First-principles data

| formula | space group | system | method | result | experiment |
|---|---|---|---|---|---|
| P₃N₅ | P3̄, trigonal | - | r²SCAN+rVV10 | volumetric mass density 3.13 g/cm³; E_coh per atom 4.59 eV/atom | P3N5 (phase not stated): density = 2.77 g/cm³ (crystal or theoretical maximum density) |
| Cu₃B₇O₁₃ | F4̄3c, cubic | - | r²SCAN+U | heat of formation -2.20 eV/atom | - |
| SrGa₂TiO₆ | C2/c, monoclinic | spin polarization neglected | r2SCAN | volumetric mass density 4.90 g/cm³; E_coh per atom 5.66 eV/atom | - |
| Cu₃PdO₄ | Fmmm, orthorhombic | - | r²SCAN+U | bulk modulus B 169 GPa | - |